First-principles data

Crystal, Symmetry, System, Functional, Remark, Result
"HfO₂:Sr (Pca2₁, 3.12% cation-site substitution, 1.56% of O sites vacant for charge balance)", -, "(001) film, -2% biaxial strain, one Hf₃₁SrO₆₃ SQS", r2SCAN+rVV10, -, effective coordination number of strontium 6.2; average bond length of Sr 2.419 Å; effective coordination number of hafnium 6.7; average bond length of Hf 2.113 Å; effective coordination number of oxygen 3.4; average bond length of O 2.113 Å
gas-phase reaction PtMe2(PMe3)2 → PtMe(PMe3)2 + Me, -, -, r2SCAN-D4//PBE0-D3(BJ), not checked against measurements, bond-breaking enthalpy at 298 K 258.4 kJ mol⁻¹
adsorbate-free Mo(110) surface, -, "ordered monolayer of the alkyne C6H10 (R-C≡CH → RCC* + ½ H2, R = butyl), 4.09 molecules per square nanometre, with 2 in the computational cell", rev-vdW-DF2, this kind of calculation missed its lab check; such tilts were far too large, average tail tilt angle from the surface normal 41 degrees
hydroxylated alpha-Al₂O₃ (0001) surface with 15.3 bridging OH groups per square nanometre, -, "reaction O-H* + TiCl4 → O-TiCl3* + HCl (first ligand exchange), in-plane supercell area 1.37 nm²", transition-state theory on r2SCAN+rVV10, this method missed its lab check on barriers; the products lie above the transition state, decadic logarithm of the kinetic constant in 1/s for an intermediate crossing the barrier at 100 °C 5.8; decadic logarithm of the kinetic constant in 1/s for an intermediate crossing the barrier at 200 °C 7.4; decadic logarithm of the kinetic constant in 1/s for an intermediate crossing the barrier at 300 °C 8.4; decadic logarithm of the kinetic constant in 1/s for an intermediate crossing the barrier at 400 °C 9.2
bond-cleaving attack of F⁻ in water on the Ti–N bond of Ti(OH)₃-NHTi(OH)₃ (a model cluster for an oxidized Ti nitride surface), -, "extra explicit waters: 3, etchant: 1 M, path: new group binds to the metal first", ωB97M-V/C-PCM//B3LYP-D4, "this method missed its lab check; includes the metal's uptake of water; the metal may hold too few waters; forms with a further bridge, which can be much lower, were left out", "complexation free energy at 25 °C (reactant complex minus separated reactants) -20.3 kJ mol⁻¹; G(TS1) − G(separated reactants) for Ti–F formation at 25 °C -19.1 kJ mol⁻¹; intermediate free energy referenced to the free reactants (bond not yet broken, entering group other than water bonded to the metal, 25 °C) -52.9 kJ mol⁻¹; Gibbs free energy of TS2 (Ti–N bond cleavage) relative to the separated reactants at 25 °C -46.4 kJ mol⁻¹; relative free energy of the product complex (PC) at 25 °C, with the sum of the isolated reactants set to zero -90.9 kJ mol⁻¹"
0.25 ML O(hcp)/Ru(0001)-(2×2), -, "C atom (bonded to 3 H and C; one of 3 alike) of intact adsorbed tBuCOOH, surface coverage 0.99 nm⁻²", RPBE ΔSCF on r2SCAN+rVV10 geometries, "not checked against measurements; the hole is probably overscreened in this small cell; a charge-transfer final state, so the main line may lie higher", "core-level C 1s binding-energy shift (relative to C bonded to 3 H and C in gaseous tBuCOOH, after adding the adsorbate-free surface's work function) 0.13 eV"
aluminium (Al), Fm3̄m, "Mo_Al-O_i pair, 108-site supercell, pair separation 4.31 Å, 1 common host neighbor, O coordinated by 4 Al", RPBE on rescaled r2SCAN geometries, "not checked against measurements; takes r2SCAN's k-mesh correction, which is too large for this functional; may not be converged with the k-mesh", binding energy of the complex (positive if association is favoured) 0.089 eV
a-SiO₂ with an OH site density of 4.1 sites/nm², -, "WCl5 adsorbed on a full inhibitor layer of bis(dimethylamino)dimethylsilane (bound by SiMe2(NMe2)2 + H* → SiC4H12N* + C2H7N; 2.1 per nm²), less one molecule per cell,, in-plane cell area 1.45 nm²", r2SCAN+rVV10, not checked against measurements; a better pose may have been missed; one patch of a glass that a learned potential made; the reference layer relaxed to a lower form; the slab has a lower form, "energy of molecular adsorption, with negative values meaning bound -0.94 eV"
"stack of MoS2, WS2 and WS2 (bottom to top) in AbA BaB CbC stacking", -, "bottom-up stacking notation, uppercase anions, strained into a commensurate 1×1 cell", rev-vdW-DF2 with spin-orbit coupling, not checked against measurements, "zone-center VBM energy with the top-side vacuum level set to zero -5.403 eV; projected weight of the highest-energy valence band state on layer 1 from the bottom 16 %; projected weight of the highest-energy valence band state on layer 2 from the bottom 62 %; projected weight of the highest-energy valence band state on layer 3 from the bottom 22 %; E_C − E_vac,top at 0.53 of the Γ→K path -4.350 eV; layer 1 contribution to the CBM (layers counted from the bottom) 39 %"
Al5W, P6322, r2SCAN structure, DFT-PBEsol, -, "specific Sharvin conductance, (0001) plane 0.277 ×10¹⁵ S/m²; specific Sharvin conductance, (101̄0) plane 0.320 ×10¹⁵ S/m²; specific Sharvin conductance, (112̄0) plane 0.326 ×10¹⁵ S/m²; specific Sharvin conductance, (101̄1) plane 0.307 ×10¹⁵ S/m²"
the gas-phase reaction [YBr3]2 → 2 YBr3, -, -, a collision-limit estimate on ωB97M(2)//PBE0-D3(BJ), not checked against measurements, common logarithm of an upper bound on the high-pressure-limit rate constant in s⁻¹ at 200 °C -4.2; common logarithm of an upper bound on the high-pressure-limit rate constant in s⁻¹ at 300 °C -0.2; common logarithm of an upper bound on the high-pressure-limit rate constant in s⁻¹ at 400 °C 2.7
"SiMe2(NMe2)2 adsorbed on Si0.5Ge0.5(100), with OH on each dimer's Si and H on its Ge, on alternate sides of the row", -, "intact molecule, surface coverage 0.82 nm^-2", ωB97M-V//r2SCAN+rVV10, not checked against measurements; one random arrangement of the alloy, adsorbate binding energy E_b (more negative = stronger binding) -0.88 eV
CsCl-type RhMg, Pm3̄m, after r2SCAN structural relaxation, r2SCAN with spin–orbit coupling + Boltzmann transport with a constant mean free path, the same calculation in r2SCAN missed its lab check, weak-field ordinary Hall coefficient at 295 K 0.955 ×10⁻¹⁰ m³/C
pristine (001) facet of m-HfO₂, -, "Cl atom (in BCl2; bonded to B, and to 2 Hf of the surface) of reacted BCl3 (split into BCl2 (on Hf and O) and Cl (on Hf)), surface coverage 0.95 nm⁻²", PBEsol ΔSCF on r2SCAN+rVV10 geometries, "not checked against measurements; the surface is metastable, as it has a lower form; other products may be lower", ΔBE(Cl 2p3/2) vs. Cl bonded to B in BCl₃(g) -1.78 eV
wurtzite ZnO doped with 66.7% Mg on the cation sites, -, "stress-free, single Mg₃₂Zn₁₆O₄₈ special quasirandom structure, collective polarization reversal through the hexagonal-BN-like intermediate", DFT-r2SCAN, -, P_s along c (ΔP/2) 78.5 μC/cm2
HCOO/Ir(111), -, slab cell with a surface area of 1.03 nm², rev-vdW-DF2, -, "Φ at 8.7 adsorbates per nm² 5.18 eV; adsorbate Bader charge, averaged over the adlayer, at 8.7 adsorbates/nm² -0.46 e; Φ at 9.7 adsorbates per nm² 6.20 eV; adsorbate Bader charge, averaged over the adlayer, at 9.7 adsorbates/nm² -0.45 e"
amorphous In-Ga oxide (In:Ga = 3:1), -, "In atom (neighbours O at 2.10, 2.11, 2.17, 2.19 and 2.44 Å; nearest metal In at 3.23 Å; 3.72 Å from the defect) at an O vacancy (charge +1; the missing O was bonded to 4 In; nearest metals In at 2.0 Å, In at 2.2 Å, In at 2.3 Å, In at 3.0 Å and Ga at 3.2 Å)", HSE06 on r2SCAN geometries, not checked against measurements; a learned potential made the glass; it may ionize in a larger cell; this method's Ga and In couplings were 30 to 70% too small in two measured radicals; the isotropic part lacks core polarization; this form is never the stable one in HSE06, ¹¹⁵In isotropic hyperfine coupling constant 170 MHz; principal value of A(¹¹⁵In) with the smallest magnitude 168 MHz; middle eigenvalue of the In-115 hyperfine matrix (ordered by magnitude) 169 MHz; ¹¹⁵In A-tensor principal value (largest by absolute value) 172 MHz
diamond cubic Si, Fd-3m, "Mn on Si's site, net spin 2 μB at charge +1 and 3 μB at charge 0", HISS, may be a broken-symmetry spin state; such values missed their lab check, 0 K emission peak width (FWHM) for capture of a VBM hole by the 0 charge state 0.13 eV
gas-phase dissociation AlMe2(GeH3) → AlMe(GeH3) + CH3, -, -, r2SCAN-D4//ωB97X-D3(BJ), not checked against measurements, "bond strength (BDE, 0 K) 3.18 eV"
(2×1) Ge(100) with one hydrogen atom chemisorbed on each atom of the surface dimers, -, "etch step (*Ge)2(*GeH)GeF + HF(g) + HF(g) → (*Ge)2GeF2 + *GeH2 + HF(g) (HF breaking the Ge-Ge dimer bond, with a second HF as the proton's relay), A_cell = 1.28 nm²", rev-vdW-DF2//r2SCAN+rVV10, not checked against measurements, pre-reaction coadsorption energy of the two molecules (negative values indicate binding) -0.88 eV; E(separated products) − E(separated reactants) -0.54 eV; reaction energy from separated reactants to adsorbed products -0.96 eV; E_des of the gaseous product 0.42 eV
SiHCl* on Cu(111), -, -, r2SCAN+rVV10//rev-vdW-DF2, the same calculation in rev-vdW-DF2 missed its lab check, formation energy w.r.t. SiH₄(g) + HCl(g) + H₂(g) -1.28 eV
"one Ta atom on free-standing monolayer 1H-TaS2 with two S vacancies, one in each face and as close as they can be", -, -, r2SCAN+rVV10 on rev-vdW-DF2 geometries, "not checked against measurements; noisy, as this method makes the sheet falsely magnetic", "E_b for penetration through the sheet, from the landing site 2.20 eV"
polar Pca2₁ phase of HfO₂ with 3.12 cat.% Sn, -, "at zero stress, one Hf₃₁SnO₆₄ SQS realization, spatially uniform switching, roles of polar and spacer layers exchanged", HSE06 on r2SCAN+rVV10 geometries, -, computed energy gap (at the transition state) 6.18 eV
amorphous oxide with a metal composition of In:Ga:Zn = 5:1:3, -, "O atom (bonded to 1 In and 3 Zn; 3.93 Å from the defect) at an O vacancy (charge +2; the missing O was bonded to 4 In; nearest metals In at 2.2 Å, In at 2.4 Å, In at 2.4 Å, In at 2.4 Å and Zn at 3.6 Å)", HSE06 on r2SCAN geometries, "such values missed their lab check; a learned potential made the glass; the sign means little, as η is near 1", NQCC C_Q for ¹⁷O 2.16 MHz
the sublimation Al2(C7H17N2O)2(Me)4(s) → Al2(C7H17N2O)2(Me)4(g) (C7H17N2O has SMILES CN(C)CC([O-])CN(C)C), -, "molecular crystal, space group P-1, 1 formula unit per primitive cell, hypothetical packing copied from the In analogue, an ordered model of a disordered crystal", PBE0-D4//rev-vdW-DF2, the same calculation in rev-vdW-DF2 missed its lab check on differences between like compounds, electronic sublimation energy (no vibrational corrections) 102.4 kJ mol⁻¹; heat of sublimation at 298 K (approximated as static energy − 2RT) 97.5 kJ mol⁻¹; D4 dispersion correction to the static sublimation energy 137.5 kJ mol⁻¹
*AlI₂ + *CuCl → *AlClI₂ + *Cu on Al-terminated θ-phase CuAl₂(001), -, -, r2SCAN+rVV10//rev-vdW-DF2, the same calculation in rev-vdW-DF2 missed its lab check, activation energy relative to the separately adsorbed reactants 0.29 eV
amorphous Si3N4 with 4.3 NH2 and 4.3 NH per nm², -, "reaction N-H* + Ru(EtCp)2 → N-Ru(EtCp)* + EtCpH (Ru(EtCp)2 = bis(ethylcyclopentadienyl)ruthenium) at a full inhibitor layer of acetylacetone (enol) (bound by Hacac + NH2* → C5H7O2* + NH3; 3.4 per nm²), 1.16 nm² cell, gas at 10 Pa", transition-state theory on ωB97M-V//r2SCAN+rVV10, "not checked against measurements; from a constrained structure, not a true saddle; its edge-sharing tetrahedra may be unusually reactive; one patch of a glass that a learned potential made; the slab has a lower form; with estimated vibrations", Arrhenius activation energy of the reaction from the adsorbed state at 250 °C 6.67 eV; log10 of the forward rate constant from the adsorbed state (s⁻¹) at 250 °C -51.3; log10 γ (γ = reaction probability per collision) at 250 °C -62.1
reaction of the HF₂⁻ anion with WO₂(OH)–OWO₂OH (model compound for WO₃) that cleaves the W–O linkage in water, -, "extra explicit waters: 3, etchant: 1 M, path: new group binds to the metal first", ωB97M-V/SMD//B3LYP-D4, "this method missed its lab check; includes the metal's uptake of water; the metal may hold too few waters; forms with a further bridge, which can be much lower, were left out", "E_el(reactant complex) − E_el(separated reactants) -126.4 kJ mol⁻¹; ΔE‡_el (separated reactants → TS1, W-F bond formation) -123.2 kJ mol⁻¹; electronic energy of the 1st intermediate (target bond intact, non-water ligand added to the metal) minus the sum of the electronic energies of the isolated reactants -114.5 kJ mol⁻¹; electronic energy of the second transition state relative to the separated reactants (W-F forms and H transfer) -116.2 kJ/mol; electronic energy of the second intermediate (bond intact, new non-water ligand on the metal) relative to separated reactants -163.0 kJ mol⁻¹; E_elec(TS3, W–O cleavage) − ΣE_elec(isolated reactants) -121.7 kJ mol⁻¹"
"CoSi₂(111) (bare, Si-Co-Si termination)", -, "N atom (bonded to 2 C and Si, and to Si of the surface; one of 2 alike) of intact adsorbed SiMe2(NMe2)2, surface coverage 0.91 nm⁻²", r2SCAN on r2SCAN+rVV10 geometries, -, "ground-state Bader charge of N -1.56 e; net Bader charge of the core-ionized nitrogen atom, core-hole charge included -1.36 e; increase in the adsorbate's Bader electron population with the core hole (an overestimate of the charge transfer) 0.40"
interstitial C at the coincidence interface of tetragonal MoSi₂(110) with N-terminated TiN(111), -, "solute at the most stable interstitial site, one per 0.71 nm², 4:9 coincidence cell, 0.1° rotation, TiN strained by 0.9% and 0.6%", DFT-r2SCAN, "not checked against measurements; an idealized interface, with no sites tried inside the TiN", segregation energy relative to an interstitial site in bulk MoSi₂ (negative = favourable) -3.73 eV
a-WO₃ with 4.1 OH/nm² (W native oxide model), -, "tricarbonyl(trimethylenemethane)ruthenium adsorbed on a full inhibitor layer of acetic acid (bound by AcOH + OH* → C2H3O2* + H2O; 3.4 per nm²), in-plane cell area 1.46 nm²", r2SCAN+rVV10, not checked against measurements; one patch of a glass that a learned potential made, "energy of molecular adsorption, with negative values meaning bound -0.78 eV"
adsorbate-free W(100), -, "one impact of a neutral 8 eV He atom, incident along the normal, on a line that passes 1.08 Å from W at the top and 1.44 Å from W 1.5 Å below the top, slab at 0 K", r2SCAN molecular dynamics, "not checked against measurements; one trajectory, not a mean", kinetic energy of the scattered He 7.31 eV; scattered He energy normalized to its incident energy 91.4 %; exit angle of the scattered He from the surface normal 11 degrees; angle through which the reflected He projectile is deflected from its original direction 169 degrees